DFT-PBEsol run on a-SiO2 (4.1 OH/nm²), band of the Ru-C stretch of CH bonded to two C and Ru (the higher in wavenumber of 2 such; 2 modes per cell) at the reacting site before the step O-H* + O-Ru(EtCp)* → (O)2Ru* + EtCpH (earlier: Ru(EtCp)(dmpd) binds at O-H and loses dmpd as Hdmpd; dmpd = 2,4-dimethylpentadienyl), cell area 1.5 nm² (remark: one small patch, and a learned potential made the glass) finished: ⟨d⟩ of the stretching bonds = 2.084 Å
DFT-PBEsol run on hydroxylated α-Al2O3(0001) surface with 15.3 bridging OH groups per nm², band of the Al-O stretch of OH bonded to two Al (mixed with the bend of OH bonded to two Al; the lower in wavenumber of 2 such; one mode per cell) at the reacting site after the step O-H* + Hf(MeCp)2Me(OMe) → O-Hf(MeCp)2(OMe)* + CH4, cell area 1.4 nm² (remark: the product may have lower forms) finished: ⟨d⟩ of the stretching bonds = 1.836 Å
r2SCAN+rVV10 run on bare ruthenium (0001) substrate, band of the symmetric Ru-C stretch of CH3 bonded to three Ru (one mode per cell) at the reacting site after the step InMe3 → InMe2* + Me*, cell area 1.0 nm² (remark: the product may have lower forms) finished: ⟨d⟩ of the stretching bonds = 2.289 Å, bond-parallel Cartesian force constant k∥ between the two bonded atoms = 2.1 eV/Å²
r2SCAN+rVV10 run on β-Si3N4(0001) with 6.0 NH2 and 6.0 NH per nm², band of the symmetric Si-N stretch of NH bonded to two Si (mixed with the motion of the slab's own bonds; one mode per cell) at the reacting site after the step N-H* + SiCl4 → N-SiCl3* + HCl, 1.5 nm² cell (remark: the product may have lower forms) finished: ⟨d⟩ of the stretching bonds = 1.725 Å, bond-parallel Cartesian force constant k∥ between the two bonded atoms = 18.5 eV/Å²
DFT-PBEsol run on Si(110) slab with H atoms on the remaining surface sites, band of the Si-H stretch of SiH bonded to three Si (mixed with the antisymmetric Ge-H stretch of GeH3 bonded to Ge; 2 modes per cell) at the reacting site after the step Ge2H6(g) → GeH3* + GeH3* (at two bonded surface atoms (bare Ge and bare Ge)), cell area 1.3 nm² (remark: the product may have lower forms) finished: ⟨d⟩ of the stretching bonds = 1.507 Å
r2SCAN+rVV10 run on bare molybdenum (110) substrate, band of the C-H stretch of CH3 bonded to In and Mo (the lower in wavenumber of 2 such; one mode per cell) at the reacting site after the step InMe3 → InMe2* + Me*, cell area 1.1 nm² (remark: the product may have lower forms) finished: ⟨d⟩ of the stretching bonds = 1.137 Å, bond-parallel Cartesian force constant k∥ between the two bonded atoms = 20.6 eV/Å²
rev-vdW-DF2 run on hydroxylated monoclinic HfO2(-111) slab carrying 2.3 bridging and 2.3 terminal OH groups per square nanometer, band of the symmetric C-H stretch of CH3 bonded to C (2 modes per cell) at the reacting site after the step O-H* + GaEt3 → O-GaEt2* + C2H6, cell area 1.3 nm² (remark: the product may have lower forms) finished: ⟨d⟩ of the stretching bonds = 1.106 Å
rev-vdW-DF2 run on InP(110), clean surface, band of the C-H stretch of CH3 bonded to N (the lower in wavenumber of 2 such; one mode per cell) at the reacting site after the step SiMe3(NMe2) → SiMe3* + NMe2*, cell area 1.5 nm² (remark: the product may have lower forms) finished: ⟨d⟩ of the stretching bonds = 1.114 Å
DFT-PBEsol run on β-Ga2O3(010) with no adsorbed species, band of the antisymmetric Si-C stretch of CH3 bonded to Si (mixed with the rock of CH3 bonded to Si; one mode per cell) at the reacting site after the step SiMe3(NMe2) → SiMe3* + NMe2*, cell area 1.4 nm² (remark: the product may have lower forms) finished: ⟨d⟩ of the stretching bonds = 1.872 Å
r2SCAN+rVV10 run on a-InGaZnO4 (6.9 OH/nm²), band of the O-H stretch of hydrogen-bonded OH bonded to two Zn (one mode per cell) at the reacting site before the step O-H* + O-WF5* → (O)2WF4* + HF (earlier: WF6 binds at O-H and loses F as HF), cell area 1.2 nm² (remark: one small patch, and a learned potential made the glass) finished: ⟨d⟩ of the stretching bonds = 0.967 Å, bond-parallel Cartesian force constant k∥ between the two bonded atoms = 47.2 eV/Å², H-bond contact distance between H and F = 1.93 Å